Computed values

## In2Se [C2/m]
BEEF-vdW results
remark: doubtful: it includes the strain energy of another functional's geometry
energy relative to the Pnnm structure: -47.05 meV/atom

## CN [P6$_3$mc]
PET-OMAD-S (machine-learned potential) results
energy relative to the Pnnm structure: 1281 meV/atom

## PdSe$_2$ [Fd$\bar{3}$m]
r²SCAN+D3(BJ) results
energy relative to the Pnnm structure: 7.62 meV/atom